Within MS2, a neutral C vacancy in Al2CTe (R3m) (28-atom cell) (remark: doubtful: the moment doesn't fit the electron count, so bands are partly filled on this k-mesh) is found to have a M_tot per cell of 1.831 μB and a maximum site-projected spin moment of 0.079 μB. Within PBEsol, a neutral missing Sn atom in zinc metastannate (R32) (supercell size: 40 atoms) is found to have a M_tot per cell of 3.998 μB and a maximum site-projected spin moment of 0.307 μB. Hg at the Na position (site 2 of 2) in ordered NaTa0.5Nb0.5O3 (C2) (25% Hg substitution) was studied in LDA, where its M_tot per cell equals 0.989 μB and its maximum site-projected spin moment equals 0.436 μB. Within LDA, P at the S position in ordered MgS0.5Se0.5 (C2/m) (-2.4% equibiaxial strain in (11-20) ∥ cubic {110}, replacing 1 in every 9) (remark: doubtful: the moment doesn't fit the electron count, so bands are partly filled on this k-mesh) is found to have a M_tot per cell of 0.696 μB and a maximum site-projected spin moment of 0.195 μB.